DFT results

Formula  Symmetry  System  Method  Calculated direct band gap [eV]
O6 Pb2 Sn1 Ti1  Amm2  -1% biaxial strain in the (001) plane  WC  2.007